According to r2SCAN, Hf2CN4 in P-3m1 has a cell volume per atom of 12.3 Å³ per atom. According to PBEsol, Co3Fe in R-3m has a cell volume per atom of 10.6 Å³ per atom. At the PBEsol level, Ga4AuAgLa2 in Amm2 shows a cell volume per atom of 20.4 Å³ per atom. At the HSE06 level, Au2TlRbI4 in I222 shows a cell volume per atom of 43.6 Å³ per atom.